DFT results

| Formula | Case | Theory | Remark | Result |
|---|---|---|---|---|
| α-cristobalite SiO₂(101) with OSiMe3 and OH coverages of 2.4 and 2.4 nm⁻² | O atom (in C5H8O2; bonded to C, and to Si of the surface; accepting an H bond from O) of reacted acetylacetone (enol) (turned into C6H11O2 (with CH3 from the slab, on Si)), coverage 0.61 per nm² | PBEsol ΔSCF on r²SCAN+rVV10 geometries | its lab check passed, but had no case like this; one of several forms of this termination; other products may be lower | O 1s core-electron binding energy (CEBE) from the adsorbate-free substrate's vacuum level on a scale anchored to one measured line 536.68 eV; O 1s core-level shift with respect to the substrate line -0.54 eV |
| O(2×1)/Mo(110) with threefold-hollow adsorption at θ_O = 0.5 | O atom (bonded to C) of intact adsorbed tricarbonyl(2,3-dimethylbutadiene)ruthenium, coverage 0.89 per nm² | r²SCAN ΔSCF on r²SCAN+rVV10 geometries | its lab check passed, but had no case like this; at best metastable, as a reacted form is lower | O 1s core-level binding energy relative to EF (calibrated against one experimental peak) 532.80 eV |